Simulation summary

YNbSn (space group P4/nmm) / MACE-MPA-0 (machine-learned potential) / atomic volume 24 A^3/atom
FeCuSb2Te2 (space group Pmc2_1) / PET-OMat-S (machine-learned potential) (remark: not the ground state) / atomic volume 30 A^3/atom
Ag3InP2O8 (space group C2/m) / DFT-r2SCAN / atomic volume 13 A^3/atom
LuScMn4C4 (space group F222) / DFT-HSE06 / atomic volume 11 A^3/atom